[DFT (PBE)] cubic KCaWNbO6 [#216]: volume per atom = 12.8 Å³ per atom
[PW91] trigonal Nb2VN3 [#164], pressure: 1.5 GPa: calculated band-gap energy = 0.00 eV